First-principles data

r²SCAN+rVV10 gives a gain peak (mostly the symmetric C-H stretch of CH2 bonded to C and N) in the infrared difference spectrum (after less before, reacting groups only, field normal to the surface, 20 cm-1 line width) of the step Si-H* + Hf(NEtMe)4 → Si-Hf(NEtMe)3* + HNEtMe on Si0.5Ge0.5(100)-(2×1) at 1 ML H coverage (one H on each dimer atom) (in-plane cell area of 1.2 nm²) (remark: not checked against measurements; one random arrangement of the alloy; the product may have lower forms) a ΔIIR gained per cell (equal-height single line) of 16 km/mol.

r2SCAN gives interstitial O near the Al2O3/GaN(0001) interface (0.0 Å into the GaN from interface 2, the N face, (000-1), of GaN against Al2O3, bonded to 3 Ga at charge +2, bonded to 3 Al at charge -2, Fermi level at the VBM of GaN, against O2 molecules) (remark: one site in one model; includes a wider rearrangement of the stack; the defect moves or rebonds away from this site; its depth differs with its charge; not checked against measurements) an E^f (q = +2) of -0.98 eV and an E^f (q = +1) of 0.24 eV.